compound; theory; remark; Mo-C bond length in the transition state (breaking bond) [Å]; ν‡ (magnitude of the imaginary frequency, fixed slab) [cm⁻¹]; net QTAIM charge on the adsorbate in the transition state [e]; ΔZPE‡ (forward) [eV]
the reaction Mo((CH3)3CN)2* → Mo((CH3)3CN)* + (CH3)3CN* on Mo(110); rev-vdW-DF2; the saddle is mainly another motion than the bond's breaking; 2.80; 53; -1.52; -0.02